DFT results

Within SevenNet-0+D3(BJ) (machine-learned potential), wurtzite BP (space group P63mc) is found to have an energy of formation of -0.46 eV per atom. In the lab, BP (cubic, F-43m) shows a formation enthalpy of -29 kcal/mol (295 K, from violet phosphorus).
Within DFT (PBE), CuCo (space group P6̄m2) (remark: doubtful: it includes the strain energy of another functional's geometry) is found to have an energy of formation of 0.17 eV per atom.
The (010) facet of aluminum niobate (space group Pbcn) (t_film = 11.3 Å) was studied in r²SCAN+D3(BJ), where its electron affinity equals 3.92 eV.
Fe at the Mn position in ZnMnS₂ (space group P4/mmm) (1 out of 8) was studied in DFT (r2SCAN) (remark: doubtful: it includes the strain energy of another functional's geometry), where its substitution energy equals 1.45 eV.
ordered CaAs₂.₅P₀.₅ (space group Cm) was studied in DFT (PBEsol), where its volume equals 21.8 Å³ per atom.
Si substituting for N (next to 6 Sc) in GaSc3N4 (space group P4/mmm) (6.25% Si) was studied in DFT (PBEsol) (remark: doubtful), where its net spin moment of the cell equals 0.002 μB and its largest spin moment on one atom equals 0.000 μB.
The (0001) facet of hexagonal lanthana (space group P3̄m1) (t_film = 6.2 Å) was studied in r²SCAN+rVV10, where its ionization potential equals 5.88 eV.
Within DFT (PBEsol), the (11-20) surface of MoP (space group P-6m2) (8.0 Å film) is found to have a surface energy of 2.74 J/m².